{"formula": "hexagonal Ru₆ZrP₄", "sg": "P6̄m2", "xc": "PBEsol", "volume [Å³/atom]": 13.5}
{"formula": "tetragonal MgLi₂H₄", "sg": "I4/mmm", "xc": "HSE06", "theoretical band gap [eV]": 3.32}
{"formula": "cubic InCu₄Ca", "sg": "F4̄3m", "xc": "PET-OMat-S (machine-learned potential)", "lowest optical phonon at the zone centre (negative if imaginary) [cm⁻¹]": 99.75}
{"formula": "hexagonal InCu₃Au₂", "sg": "P6̄2m", "xc": "r2SCAN", "formation energy [eV/atom]": 0.00}